Calculated properties

crystal  symmetry  system  method  remark  ²⁹Si isotropic hyperfine coupling constant [MHz]  axial component b of the ²⁹Si hyperfine tensor (A∥ = a + 2b) [MHz]
zinc blende silicon carbide  -  vanadium atom occupying a Si lattice site, 3C polytype, charge -1, spin 1, about Td symmetry, nucleus: Si with 4 C at 1.85 to 1.90 Å, 3.09 Å from the atom with the most spin, mean of 12 alike  r2SCAN on HSE06 geometries  the isotropic part lacks core polarization  -17.1  -0.78
beta-Si3N4  P63/m  O on N's site next to Si on N's site, charge -1, spin 1/2, on the N site with 3 Si at a mean 1.74 Å and the N site with 3 Si at a mean 1.74 Å, about C1 symmetry, nucleus: Si with 3 Si at 2.17 to 2.19 Å, part of the defect, 2.54 Å from the atom with the most spin  HSE06  the isotropic part lacks core polarization  -140  8.89
diamond cubic silicon  -  Cu interstitial, charge 0, spin 1/2, about Td symmetry, nucleus: Si with 4 Si at 2.35 to 2.36 Å, 4.78 Å from the atom with the most spin, mean of 4 alike  r2SCAN on HSE06 geometries  probably depends on the cell's size; the isotropic part lacks core polarization  -65.4  -2.32
HfSiO4  I41/amd  Si on Hf's site next to Si on Hf's site, charge +2, spin 1, about C1 symmetry, nucleus: Si with 4 O at 1.60 to 1.70 Å, 1.7 Å from the atom with the most spin  DD-PBE0 on HSE06 geometries  the isotropic part lacks core polarization  16.5  -0.46
low quartz (silica)  -  K interstitial neighboring a C atom occupying an O lattice site, charge 0, spin 1/2, about C1 symmetry, nucleus: Si with 3 O at 1.61 to 1.65 Å and 1 C at 1.84 Å, part of the defect, 1.84 Å from the atom with the most spin  r2SCAN on HSE06 geometries  the isotropic part lacks core polarization  45.5  -1.64
zinc-blende SiGe  F-43m  Co on Si's site, an ordered alloy, charge -2, spin 3/2, about Td symmetry, nucleus: Si with 4 Ge at 2.39 to 2.41 Å, 3.92 Å from the atom with the most spin, mean of 12 alike  PBEsol on HSE06 geometries  rough, as it's sensitive to the k-mesh; the isotropic part lacks core polarization  -5.15  -0.79
monoclinic zirconia  P2_1/c, No. 14  Si atom occupying a Zr lattice site neighboring a Hf atom occupying a Zr lattice site, charge -1, spin 1/2, about C1 symmetry, nucleus: Si with 3 O at 1.66 to 1.69 Å, part of the defect and with the most spin  DD-PBE0 on HSE06 geometries  the isotropic part lacks core polarization  -1624  -59.9
zinc blende gallium phosphide  -  Si atom occupying a P lattice site, charge 0, spin 1/2, about Cs symmetry, nucleus: Si with 4 Ga at 2.36 to 2.45 Å, part of the defect and with the most spin  r2SCAN on HSE06 geometries  probably depends on the cell's size; sensitive to the k-mesh; the isotropic part lacks core polarization  -16.1  -22.8
Si2N2O  Cmc21  Bi on Si's site, charge 0, spin 1/2, about C1 symmetry, nucleus: Si with 1 O at 1.61 Å and 3 N at 1.68 to 1.75 Å, 4.83 Å from the atom with the most spin  r2SCAN on HSE06 geometries  the isotropic part lacks core polarization  7.33  -1.32
HfO2  Pca21  Al on Hf's site next to Si on Hf's site, charge 0, spin 1/2, about C1 symmetry, nucleus: Si with 4 O at 1.64 to 1.67 Å, part of the defect, 2.82 Å from the atom with the most spin  HSE06  a lower, rearranged state exists; the electron may be partly the host's own; the isotropic part lacks core polarization  3.16  -0.34
wurtzite AlN  P63mc  Mg on Al's site next to Si on Al's site, charge +1, spin 1/2, about C1 symmetry, nucleus: Si with 4 N at 1.74 to 1.79 Å, part of the defect, 3.78 Å from the atom with the most spin  DD-PBE0 on HSE06 geometries  the isotropic part lacks core polarization  1.00  -0.23